DFT results

ordered AgSe0.25S0.75 in Pm was studied in r²SCAN (remark: doubtful: the cell and its end members may not have kept one structure), where its energy of mixing ΔE_mix (reference states: AgSe and AgS, both in space group C2/m) equals 3.497 meV atom⁻¹. rubidium silver copper sulfide (RbAg2CuS2) in I4/mmm (fixed RbNa2CuS2 cell) was studied in PBEsol (remark: without LO-TO splitting), where its maximum zone-center phonon frequency (no LO-TO splitting) equals 360 cm⁻¹. Within PBEsol, the Ba-Ag-Ga compound BaAgGa3 in I4mm (biaxially strained by +1.6% in the (001) plane) (remark: without LO-TO splitting) is found to have a maximum zone-center phonon frequency (no LO-TO splitting) of 168 cm⁻¹. Within r²SCAN, CuAl3As2S2 in P-4m2 (remark: without LO-TO splitting) is found to have a maximum zone-center phonon frequency (no LO-TO splitting) of 443 cm⁻¹. ordered YMo0.5W0.5O4 in C2 was studied in HSE06, where its ΔEf equals -2.78 eV/atom. gallium selenide (GaSe) in C2/m was studied in HSEsol, where its calculated electronic band gap equals 2.02 eV. Experiment gives GaSe (layered) a band gap of 2.05 eV (300 K, direct). the Rh-In-Sn compound Rh2In2Sn in P-3m1 was studied in HSE06, where its B0 equals 137 GPa. Ca3GeO5 in P-43m was studied in BLYP, where its B0 equals 91 GPa.